We ran PET-MAD-S 1.6 (machine-learned potential) on MgPb4S5 in Immm and found that its compression modulus is 57 GPa.
When Sc2SSe2 in R-3m is calculated with LDA, the compression modulus is 42 GPa.
When Ba2PdH4 in I4/mmm is calculated with GGA-PBEsol, the compression modulus is 34 GPa.
We ran GGA-PBEsol on ZrSnSe2Te2 in C2/m and found that its compression modulus is 37 GPa.
When NaLiS in P42/mmc is calculated with PET-MAD-S 1.6 (machine-learned potential), the compression modulus is 35 GPa.
When Hf2ZrVN4 in P-6m2 is calculated with PET-MAD-S 1.6 (machine-learned potential), the compression modulus is 255 GPa.
We ran GGA-PBEsol on Cu5As in Cmmm and found that its compression modulus is 151 GPa.
We ran GGA-PBEsol on K3Lu3SeS5 in P31m and found that its compression modulus is 46 GPa.
We ran GGA-PBEsol on HfZr2Al in P4/mmm and found that its compression modulus is 110 GPa.
When Sr3AlIn2 in P4/mmm is calculated with GGA-PBEsol, the compression modulus is 32 GPa.
We ran GGA-PBEsol on ordered Mg0.5Hg0.5Se0.25S0.75 in Pm and found that its compression modulus is 55 GPa.
We ran MACE-MPA-0 (machine-learned potential) on Ti3VC2Ge2 in P3m1 and found that its compression modulus is 170 GPa.
When IrAuIn2 in Pmmm is calculated with GGA-PBEsol, the compression modulus is 141 GPa.
When LuSc3O6 in R-3 is calculated with PET-OMat-S (machine-learned potential), the compression modulus is 135 GPa.
We ran PET-MAD-S 1.6 (machine-learned potential) on ordered Ba0.5Sr0.25Ca0.25 in Cmm2 and found that its compression modulus is 12 GPa.
We ran GGA-PBEsol on IrNiSn4 in R-3m and found that its compression modulus is 109 GPa.
We ran PET-OMAD-S (machine-learned potential) on ordered LaGe0.5Si0.5 in Amm2 and found that its compression modulus is 67 GPa.
We ran GGA-PBEsol on Y4Sn2N in I4/mmm and found that its compression modulus is 79 GPa.
When LaYGaZn in F-43m is calculated with HSE12, the compression modulus is 59 GPa.
We ran GGA-PBEsol on La4Pd3PtBi4 in P-43m and found that its compression modulus is 82 GPa.
When Co2CuAl in Fm-3m is calculated with GGA-PBEsol, the compression modulus is 199 GPa.
When Hg2Zn2Se3Te in Pm is calculated with Stillinger-Weber (force field), the compression modulus is 59 GPa.
When BeHgS2 in P-4m2 is calculated with PET-MAD-S 1.6+D3(BJ) (machine-learned potential), the compression modulus is 78 GPa.
When TaNi2B2 in I4/mmm is calculated with GGA-PBEsol, the compression modulus is 300 GPa.